compound, symmetry, system, functional, remark, result
"Ga(C2H5)3 + CF3 → Ga(C2H4)(C2H5)2 + CHF3 (abstraction, gas phase)", -, -, ωB97M-V//ωB97X-D3(BJ), this method missed its lab check on activation energies, "ΔH‡ (298 K, doublet path, vs. separated reactants) 15.1 kJ mol⁻¹"
"InGaZnO4 (amorphous, 6.9 surface OH per nm²)", -, "O atom (in C4H11O3Si; bonded to H and Si; accepting an H bond from O, donating an H bond to O) of the adsorbed product of the step O-Si(OEt)3* + H2O → O-Si(OH)(OEt)2* + EtOH (earlier: Si(OEt)4 binds at O-H and loses OEt as EtOH), coverage 0.86 per nm²", HSE06 ΔSCF on r2SCAN+rVV10 geometries, "its lab check passed, but had no case like this; one small patch, and a learned potential made the glass; the surface is metastable, as it has a lower form; the product may have lower forms", "O 1s core-level binding energy (CLBE, from the surface's pre-adsorption vacuum level, aligned to one measured peak) 536.33 eV; oxygen 1s core-electron binding energy shift (ΔCEBE) from the same level in the substrate 1.80 eV"
amorphous In-Ga-Zn oxide (In:Ga:Zn = 1:3:6), -, "O atom (bonded to 2 Ga and 1 Zn; 3.25 Å from the defect) at an O vacancy (charge 0; the missing O was bonded to 1 Ga and 3 Zn; nearest metals Zn at 1.5 Å, Ga at 2.2 Å, Zn at 2.4 Å, Zn at 2.6 Å and Ga at 3.1 Å)", HSE06 on r2SCAN geometries, such values missed their lab check; a learned potential made the glass; it may ionize in a larger cell, ¹⁷O NMR quadrupolar coupling parameter C_Q 6.33 MHz
cubic nickel monoaluminide, "Pm-3m, #221", "K diffusion via vacancies, on Ni's site, paired with a vacancy of Ni", RPBE on r2SCAN geometries, not checked against measurements; an upper bound; activation energies built on it missed their lab check, "barrier to long-range 3D migration 2.46 eV; E_saddle,max (solute hops) − E_min (solute–vacancy pair) 0.18 eV"
shorted capacitor of tetragonal (P4mm) BaTiO3 (001) on SrO-ended SrRuO3(001) and under TiN(001), -, "17 cation planes thick, ending in TiO2, cubic perovskite SrRuO3 and rock-salt TiN strained to fit the film, abrupt single-domain model, polarized away from the top interface, planes counted from the interface that the polarization points away from", r2SCAN+rVV10, not checked against measurements; the top electrode is strained by up to 6.1%, out-of-plane polar off-centering of cations relative to anions in cation plane 1 0.14 Å; out-of-plane polar off-centering of cations relative to anions in cation plane 2 0.12 Å; out-of-plane polar off-centering of cations relative to anions in cation plane 3 0.14 Å; out-of-plane polar off-centering of cations relative to anions in cation plane 4 0.13 Å; out-of-plane polar off-centering of cations relative to anions in cation plane 5 0.14 Å; out-of-plane polar off-centering of cations relative to anions in cation plane 6 0.13 Å
zinc-blende aluminum phosphide, -, "B substituting for P, neutral, 2 unpaired electrons", HSE06 (partly with r2SCAN force constants) + T-matrix and Boltzmann transport, "the same calculation in r2SCAN missed its lab check; leaves out scattering by the defect's spin or reorientation; rough, as its electronic state depends on the k-points; rough, as an atom is too loosely held to be harmonic", defect density required to reduce the lattice thermal conductivity by 10% at 300 K 2.2e+18 per cm³; defect density required to reduce the lattice thermal conductivity by 50% at 300 K 4.6e+19 per cm³
ordered Hf0.5Zr0.5O2, "Pc, #7", "Mg-C pair (Mg_{Hf}–C_{O}), polar orthorhombic phase, Hf and Zr in alternate (001) planes, charge -1, spin 1/2, on the O site with 2 Hf and 1 Zr at a mean 2.11 Å, about C1 symmetry, nucleus: Hf with 6 O at 2.10 to 2.38 Å and 1 C at 2.21 Å, 2.21 Å from the atom with the most spin", PBEsol on HSE06 geometries, the isotropic part lacks core polarization, ¹⁷⁷Hf isotropic hyperfine parameter a_iso 116 MHz; dipolar ¹⁷⁷Hf hyperfine coupling constant T (A∥ = a_iso + 2T) 9.33 MHz
indium phosphide, -, "B substituting for P, charge -2", PBEsol (partly with r2SCAN force constants) + T-matrix, not checked against measurements; the defect's scattering is probably a little low; a charged defect's resonance can depend on the cell's size, "lowest resonant phonon-scattering frequency, sharp or broad, from the scattering phase shifts 2.7 THz"
gas-phase reaction Ru(Me-amd)2(CO)2 → Ru(Me-amd)(CO)2 + Me-amd, -, "Me-amd: N,N'-dimethylacetamidinato", a collision-limit estimate on ωB97M-V//PBE0-D3(BJ), not checked against measurements, "maximum possible log10 k∞ at 400 °C, k∞ in s⁻¹ -1.6"
the gas-phase dissociation Hf(NHMe)(NMe2)3 → Hf(NMe2)3 + NHMe, -, -, B2GP-PLYP-D3(BJ)//ωB97X-D3(BJ), not checked against measurements, BDE(0 K) 4.35 eV
AlAs (space group F-43m) doped with 6.8×10²⁰ cm⁻³ O occupying 3.12% of the As sublattice, -, "periodic array of neutral dopants, at the undoped r2SCAN lattice, site symmetry 3m, no spin-orbit coupling", TASK on r2SCAN geometries, not checked against measurements, "ΔE_VBM (doped minus undoped, host cores aligned) -0.025 eV; spectral weight PKm(k) of the valence band edge state 90 %; oxygen character of the valence band edge 0.5 %; valence band edge spin splitting (minority minus majority) 0.014 eV; ΔEC on doping (host-core aligned) 0.060 eV; band-unfolding weight of the CBM state 81 %"
reaction Mo(Cp)* → Mo(cyclo[CCHCHCHCH])* + H* on Mo/Si-terminated tetragonal MoSi2(110), -, -, RPBE//rev-vdW-DF2, this method puts whole depositions too far uphill, "reaction energy relative to isolated adsorbed species, without coadsorbate interactions 0.61 eV"
"CHC* decomposition to CH* and C* over Si/Ti-terminated TiSi2(131) (C54 phase, a < b < c)", -, -, harmonic transition-state theory on RPBE//rev-vdW-DF2, the surface itself rearranges, "log10 kb (s⁻¹ per site, unit coverages) at 300 °C 3.0"
m-zirconia, -, "Mo substituting for Zr, charge -1, spin 3/2, about C1 symmetry, nucleus: Zr with 7 O at 2.06 to 2.27 Å, 3.18 Å from the atom with the most spin", PBEsol on HSE06 geometries, -, spin density integrated over the atom's Voronoi cell 0.009 electrons
the reaction AlCpCl* → AlCl* + (Cp)* on Al-terminated Ni2Al3(10-11), -, -, rev-vdW-DF2, this method missed its lab check; the saddle has no imaginary mode on a rigid slab, "ETS − EIS, with the adsorbed reactant as initial state 0.50 eV"
"Si0.5Ge0.5(100)-p(2×2) (clean, asymmetric-dimer model)", -, "surface Si atom (bonded to 2 Si and Ge, and to O of the adsorbate; 0.7 Å below the adsorbate-free surface's top heavy atom) beside intact adsorbed HCOOH, coverage 0.82 per nm²", r2SCAN on r2SCAN+rVV10 geometries, one random arrangement of the alloy, "atoms-in-molecules (AIM) charge on Si in the ground state 0.31 e; QTAIM charge of Si in the presence of the core hole, including the hole's charge -0.34 e"
amorphous In-Ga-Zn oxide (In:Ga:Zn = 4:1:1), -, "O atom (bonded to 4 In; 3.00 Å from the defect) at an O vacancy with one H 2.5 Å away (charge -1; as H on metal; the missing O was bonded to 4 In; the metals nearest to the vacant site are In at 1.9 Å, In at 2.0 Å, In at 2.0 Å, In at 2.4 Å and In at 3.7 Å)", r2SCAN, "such values missed their lab check; a learned potential made the glass; the structure isn't a minimum in HSE06; it may ionize in a larger cell; metals trap two of the electrons, and in HSE06 such forms are almost never as stable as charge +1; includes a lasting rearrangement of the glass; the sign means little, as η is near 1", ¹⁷O NMR quadrupolar coupling parameter C_Q -2.30 MHz; asymmetry parameter η of the electric field gradient tensor 0.93
Al at a Ru site of the [-111] Σ7 (321) symmetric tilt grain boundary in RuAl with the CsCl structure, -, "substituting on the most compressed Ru site, one antisite atom per 1.00 nm²", r2SCAN, not checked against measurements, "solute segregation energy, referenced to a substitutional site in bulk RuAl (negative values favour segregation) -0.47 eV"
rutile GeO2, P42/mnm, "Cr on Ge's site, in its lowest form at each charge", r2SCAN, the supercell may bias an open shell's anisotropy; not checked against measurements, "lowest eigenvalue of the elastic dipole tensor in charge state 0 (positive for lattice expansion) 0.2 eV; median of the three elastic dipole tensor eigenvalues for the defect with charge 0 (positive when the crystal tends to expand) 0.2 eV; highest principal component of the elastic dipole tensor, P_max (charge state 0, positive for expansion of the host) 2.7 eV"
zinc-blende ZnS, "F-43m, #216", "Sn substituting for Zn, charge +2, atom: S with 1 Sn at 2.42 Å and 3 Zn at 2.44 Å, 2.4 Å from the defect", PBEsol ΔSCF on r2SCAN geometries, "such values missed their lab check, which had only other elements", S 2p BE shift vs. pristine crystal 1.31 eV
"hydroxylated monoclinic HfO2(-111), with 2.3 terminal OH and 2.3 bridging OH per nm²", -, "surface Hf atom (bonded to 6 O, and to Cl of the adsorbate; 1.9 Å below the adsorbate-free surface's top heavy atom; one of 2 alike) beside the adsorbed product of the step O-MoCl4* + H2O → O-MoCl3(OH)* + HCl (earlier: MoCl5 binds at O-H and loses Cl as HCl), coverage 0.76 per nm²", r2SCAN ΔSCF on r2SCAN+rVV10 geometries, "its lab check passed, but had no case like this; its calibration, in a metal, may not carry over; the product may have lower forms; less sure for a transition metal in a compound", "Hf 4f7/2 core-level binding energy (CLBE, from the surface's pre-adsorption vacuum level, aligned to one measured peak) 21.43 eV"
reaction NiCp(NO)* → Ni(Cp)* + NO* on Ni-terminated δ-Ni2Si(100) (axes b < a < c), -, -, optB88-vdW//rev-vdW-DF2, "the same calculation in rev-vdW-DF2 missed its lab check; an adsorbate's ring lies on the surface, and has nearly left its metal", "ETS − EIS, with the adsorbed reactant as initial state 0.60 eV"
aluminum nitride, -, "Hf-B pair (Hf_{Al}–B_{Al}), charge 0, spin 1/2, about C1 symmetry, nucleus: Al with 4 N at 1.85 to 1.90 Å, 3.26 Å from the atom with the most spin", HSE06, -, ²⁷Al quadrupolar coupling constant 2.48 MHz; ηQ 0.31; spin density integrated over the atom's Voronoi cell 0.013 electrons; s-projected spin magnetization within the atom's PAW sphere 0.005 electrons; p-projected spin magnetization within the atom's PAW sphere 0.005 electrons; d-orbital spin population in the atom's PAW sphere 0.001 electrons
amorphous In-Ga-Zn oxide (In:Ga:Zn = 3:2:1), -, "H atom (neighbours In at 1.88 Å (which has 5 O), In at 1.94 Å (4 O); nearest O at 2.53 and 2.71 Å) at an O vacancy holding two H (charge +2; as one H on metal and a hydroxyl; the missing O was bonded to 2 In and 1 Ga; nearest metals In at 2.0 Å, In at 2.1 Å, Ga at 2.8 Å, Ga at 3.0 Å and Ga at 3.4 Å)", r2SCAN, "such values missed their lab check, which had only other elements; a learned potential made the glass", NQCC C_Q for ²H 0.059 MHz; asymmetry parameter η of the electric field gradient tensor 0.24
anatase-type TiO2–GeO2 superlattice with (001) stacking, -, "2 and 1 cation planes in turn, stress-free, space group C2/c, the ideal anatase cell's axes a ≤ b", LDA, not checked against measurements, lattice constant a 3.676 Å; unit-cell dimension b 3.676 Å; lattice constant c 9.626 Å; cell volume divided by the number of formula units 32.51 Å3; max. cell-angle deviation from 90° 1.1 deg
amorphous-phase Ga2O3, -, "O atom (bonded to 3 Ga; 3.08 Å from the defect) (the lower in coupling of 2 such) at interstitial H (charge -1; as a hydroxyl; nearest metals Ga at 2.4 Å, Ga at 2.6 Å, Ga at 2.6 Å, Ga at 2.7 Å and Ga at 2.8 Å)", HSE06 on r2SCAN geometries, such values missed their lab check; a learned potential made the glass; metals trap two of the electrons; includes a lasting rearrangement of the glass, ¹⁷O NMR quadrupolar coupling parameter C_Q 4.25 MHz
GaAs (space group F-43m) doped with 6.9×10²⁰ cm⁻³ Sc occupying 3.12% of the Ga sublattice, -, "periodic array of neutral dopants, at the undoped r2SCAN lattice, no spin-orbit coupling", HSE06 on r2SCAN geometries, not checked against measurements, "L-valley energy relative to the conduction band minimum in the undoped host 0.411 eV; change in L-valley energy upon doping, measured from the conduction band edge -0.009 eV"
a-In-Ga-O (cation ratio In:Ga = 1:5), -, "13 O atoms (those within 4 Å of the defect) at an O vacancy (charge +2; the missing O was bonded to 3 Ga; nearest metals Ga at 2.0 Å, Ga at 2.0 Å, Ga at 2.3 Å, Ga at 2.8 Å and Ga at 3.0 Å)", r2SCAN, "not checked against measurements; a learned potential made the glass; without the cell's charged background, about 0.2 eV higher per unit of positive charge", mean initial-state ΔEB(O 1s) relative to the same atoms with no defect 0.49 eV
amorphous SiO2 with a surface OH concentration of 4.1 × 10¹⁴ cm⁻², -, "etch step (*O)2Si(OH)2 + HF(g) + NH3(g) → (*O)SiF(OH)2 + *OH + NH3(g) (HF breaking the Si-O back bond, with NH3 as the proton's relay), at a site where one Si atom starts bonded to O at 1.60, O at 1.63, O at 1.64, O at 1.64 Å, 1.45 nm² cell", r2SCAN+rVV10, "this method missed its lab check on barriers; a better way to the gas may need less; a higher saddle may lie on the way; one patch of a glass that a learned potential made; one site of one small amorphous model; the saddle covers only a later part of the step; the surface is metastable, as it has a lower form", overall barrier including desorption (largest rise from any state to a later one) 1.26 eV
Rh(cyclo[CCHCHCHCH]) adsorbed on Al/Rh-terminated RhAl(110) precovered with 4.9 AlCl per nm², -, 1.01 nm² cell, RPBE//rev-vdW-DF2, the same calculation in rev-vdW-DF2 missed its lab check on clean surfaces; an adsorbed state may be short-lived, formation energy E_f with respect to solid rhodium and gaseous CH4 and H2 6.60 eV; change in adsorption energy relative to the clean surface (positive = weaker binding) -0.91 eV
(110) ZnF2 with one additional ZnF2 unit, -, "ligand transfer F* + HCl → Cl* + HF, which hands Cl to the added Zn atom (originally bonded to 5 F), 1.65 nm² cell", rev-vdW-DF2//r2SCAN+rVV10, not checked against measurements, "binding energy of the reactant on the surface before reaction (negative if bound) -0.59 eV; energy of the adsorbed products relative to the separated reactants, before desorption -0.89 eV; energy change of reaction at infinite separation of reactants and products, using the lowest-energy form of the surface found -0.43 eV"
zinc-blende GaP, F-43m, "Nb on Ga's site, charge +1, spin 1/2, about D2d symmetry, nucleus: Ga with 4 P at 2.36 Å, 7.72 Å from the atom with the most spin, mean of 8 alike", HSE06, the isotropic part lacks core polarization, isotropic hyperfine parameter a(⁶⁹Ga) 3.10 MHz; dipolar hyperfine coupling T(⁶⁹Ga) (A∥ = A_iso + 2T) 0.20 MHz